Cu2O(110)/K2SO4(010) stack / r2SCAN+rVV10 / work of separation W_sep 0.675 J m-2 / minimum interfacial distance 1.90 Å / interface dipole barrier 1.61 eV